Computed values

OsFrF$_6$ in R$\bar{3}$m by DFT (r2SCAN) -> francium electric field gradient (V$_{zz}$) 7.84 ×10²¹ V/m², (V$_{xx}$ − V$_{yy}$)/V$_{zz}$ at the Fr site 0.00, fluorine electric field gradient (V$_{zz}$) 13.7 ×10²¹ V/m², (V$_{xx}$ − V$_{yy}$)/V$_{zz}$ at the F site 0.06
IrRuYbBa$_3$O$_9$ in P6$_3$mc by DFT (r2SCAN) -> ruthenium electric field gradient (V$_{zz}$) 2.14 ×10²¹ V/m², (V$_{xx}$ − V$_{yy}$)/V$_{zz}$ at the Ru site 0.60, size of the Ru NMR quadrupolar coupling C$_Q$ 23.8 MHz, highest Ru NQR frequency 6.73 MHz
Mo$_2$NbTa$_2$ in C2/m by DFT (r2SCAN) -> niobium electric field gradient (V$_{zz}$) -0.97 ×10²¹ V/m², (V$_{xx}$ − V$_{yy}$)/V$_{zz}$ at the Nb site 0.35, size of the Nb NMR quadrupolar coupling C$_Q$ 7.51 MHz, highest Nb NQR frequency 1.24 MHz
MoSnSr$_2$O$_6$ in P2$_1$/c by DFT (r2SCAN) -> strontium electric field gradient (V$_{zz}$) -5.03 ×10²¹ V/m², (V$_{xx}$ − V$_{yy}$)/V$_{zz}$ at the Sr site 0.19, size of the Sr NMR quadrupolar coupling C$_Q$ 37.1 MHz, highest Sr NQR frequency 6.17 MHz, tin electric field gradient (V$_{zz}$) -4.71 ×10²¹ V/m², (V$_{xx}$ − V$_{yy}$)/V$_{zz}$ at the Sn site 0.14
Sn$_2$Al$_3$FeSc$_3$ in P$\bar{6}$2m by DFT (r2SCAN) -> scandium electric field gradient (V$_{zz}$) -1.19 ×10²¹ V/m², (V$_{xx}$ − V$_{yy}$)/V$_{zz}$ at the Sc site 0.61, size of the Sc NMR quadrupolar coupling C$_Q$ 6.35 MHz, highest Sc NQR frequency 1.31 MHz, iron electric field gradient (V$_{zz}$) -0.56 ×10²¹ V/m², (V$_{xx}$ − V$_{yy}$)/V$_{zz}$ at the Fe site 0.14
ScMnPt2 in Pmmm by DFT (r2SCAN) -> scandium electric field gradient (V$_{zz}$) 1.14 ×10²¹ V/m², (V$_{xx}$ − V$_{yy}$)/V$_{zz}$ at the Sc site 0.99, size of the Sc NMR quadrupolar coupling C$_Q$ 6.07 MHz, highest Sc NQR frequency 1.16 MHz, manganese electric field gradient (V$_{zz}$) 1.59 ×10²¹ V/m², (V$_{xx}$ − V$_{yy}$)/V$_{zz}$ at the Mn site 0.53
AgCa$_2$F$_6$ in P4$_2$/mnm by DFT (r2SCAN) -> silver electric field gradient (V$_{zz}$) 26.0 ×10²¹ V/m², (V$_{xx}$ − V$_{yy}$)/V$_{zz}$ at the Ag site 0.26, calcium electric field gradient (V$_{zz}$) 3.21 ×10²¹ V/m², (V$_{xx}$ − V$_{yy}$)/V$_{zz}$ at the Ca site 0.58, size of the Ca NMR quadrupolar coupling C$_Q$ 3.17 MHz, highest Ca NQR frequency 0.655 MHz
Ca$_5$BC$_4$Cl$_3$ in Cmcm by DFT (r2SCAN) -> boron electric field gradient (V$_{zz}$) -3.33 ×10²¹ V/m², (V$_{xx}$ − V$_{yy}$)/V$_{zz}$ at the B site 0.04, size of the B NMR quadrupolar coupling C$_Q$ 3.27 MHz, highest B NQR frequency 1.63 MHz